First-principles data

| compound | symmetry | case | method | remark | result |
|---|---|---|---|---|---|
| reaction of AlH(CH$_3$)$_2$ with Si$_2$Cl$_6$ to form Al(SiCl$_3$)(CH$_3$)$_2$ and SiHCl$_3$ in the gas phase | - | - | transition-state theory with Eckart tunneling on ωB97M-V//ωB97X-D3(BJ) | not checked against measurements; a far lower saddle may exist | high-pressure-limit log₁₀(reaction efficiency per collision) at 100 °C -14.3; high-pressure-limit log₁₀(reaction efficiency per collision) at 200 °C -12.5; high-pressure-limit log₁₀(reaction efficiency per collision) at 300 °C -11.3; high-pressure-limit log₁₀(reaction efficiency per collision) at 400 °C -10.4 |
| amorphous SnO$_2$ network | - | reaction Sn-O + HF → Sn-F + H-O of one molecule with one Sn-O bond, adsorbate-free starting structure, one typical 2.02 Å bond, first shell of the target Sn: 6 O, of the leaving O: 3 Sn at 123° and 139° to the bond | r2SCAN+rVV10 | a learned potential made the glass | Bader atomic charge Q of the attacked tin centre 2.55 e; Bader charge on the leaving O atom -1.26 e |
| SiC | P6$_3$mc | Ga substituting for Si at the 30° Si-core basal Shockley partial, 4H polytype, Burgers vector 1/3⟨1-100⟩, line along ⟨11-20⟩, glide plane (0001), core structure: glide set, with its core atoms paired along the line, one defect per 12.3 Å of line | r2SCAN | - | d$_{NN}$(Ga), bulk, q = -1 2 Å; q_Löwdin(Ga), bulk, defect charge -1 0.53 e |
| InGaZnO$_4$ (amorphous, quench rate = 3 K/ps) | - | O atom (bonded to 1 Ga and 3 Zn; 2.93 Å from the defect) at an O vacancy (charge 0; the missing O was bonded to 2 Ga and 2 Zn; nearest metals Ga at 1.5 Å, Zn at 1.8 Å, Zn at 1.9 Å, Ga at 2.4 Å and Zn at 3.5 Å) | r2SCAN | such values missed their lab check; a learned potential made the glass | C_Q(¹⁷O) -3.90 MHz; electric-field-gradient (EFG) asymmetry η 0.14 |
| bare C54-TiSi2(001) | - | surface Ti atom (bonded to 8 Si, and to Cl of the adsorbate; level with the adsorbate-free surface's top heavy atom; one of 3 alike) beside intact adsorbed Si2Cl6, coverage 0.64 per nm² | r2SCAN ΔSCF on r2SCAN+rVV10 geometries | its lab check passed, but had no case like this; the thin slab distorts; the surface is metastable, as it has a lower form; partly dissociated, with a bond stretched by over 18%; at best metastable, as a reacted form is lower; a bond of the surface opens | Ti 2p3/2 binding energy shift relative to the substrate peak 0.59 eV; initial-state component of the Ti 2p3/2 binding energy shift with respect to the substrate line 0.98 eV; core-hole screening contribution to the Ti 2p3/2 BE shift relative to the substrate signal -0.39 eV |
| the 180° domain wall on (21-30) in wurtzite MgS | - | an IDB* with a kink every 2½ cells, whose step moves those kinks, at +3% biaxial strain across the polar axis | r2SCAN+rVV10 | this method missed its lab check | expansion normal to the domain wall 7 pm |
| gaseous InBr3(py) | - | name: tribromo(pyridine)indium | ωB97M-V//ωB97X-D3(BJ) | - | contribution of bromine 4p atomic orbitals to the molecular orbital that loses an electron on vertical ionization 99 %; hole-orbital RMS radius (vertical ionisation) 1.9 Å |
| Si | - | cobalt–aluminum complex ($\mathrm{Co_{i}}$–$\mathrm{Al_{Si}}$), charge 0, spin 1, about C3v symmetry, nucleus: Si with 4 Si at 2.35 to 2.36 Å, 4.53 Å from the atom with the most spin, mean of 3 alike | r2SCAN on HSE06 geometries | the isotropic part lacks core polarization | isotropic hyperfine interaction with the ²⁹Si nucleus -4.07 MHz; axial spin-dipolar term b of the ²⁹Si A-tensor (A∥ = a$_{iso}$ + 2b) -0.54 MHz |